Calculated properties

LaMg₃(110) (Fm3̄m) on an In₂O₃(110) (Ia3̄) substrate by r²SCAN+rVV10 -> closest atomic contact across the interface 1.96 Å, interface dipole -0.20 eV
TaNi₃(100) (Pmmn) on a BeO(101̄0) (P6₃mc) substrate by r²SCAN+rVV10 -> closest atomic contact across the interface 2.02 Å, interface dipole 1.20 eV
TaSb₂(001) (C2/m) on a Ba₂ZnN₂(110) (I4/mmm) substrate by r²SCAN+rVV10 -> closest atomic contact across the interface 1.82 Å, interface dipole 1.72 eV
V₂AlC(0001) (P6₃/mmc) on a SrTiO₃(110) (Pm3̄m) substrate by r²SCAN+rVV10 -> closest atomic contact across the interface 1.95 Å, interface dipole 0.98 eV
WN(0001) (P6̄m2) on a CdSe(101̄0) (P6₃mc) substrate by r²SCAN+rVV10 -> closest atomic contact across the interface 2.55 Å, interface dipole 0.41 eV
Ag(100) (Fm3̄m) on an InGaSb₂(001) (P4̄m2) [zincblende (100)] substrate by r²SCAN+rVV10 -> closest atomic contact across the interface 2.80 Å, interface dipole 0.17 eV
C(111) (Fd3̄m) on a CeO₂(111) (Fm3̄m) substrate by r²SCAN+rVV10 -> closest atomic contact across the interface 1.42 Å
Fe₄N(110) (Pm3̄m) on a BaMg₂P₂(0001) (P3̄m1) substrate by r²SCAN+rVV10 -> closest atomic contact across the interface 2.29 Å, interface dipole 1.08 eV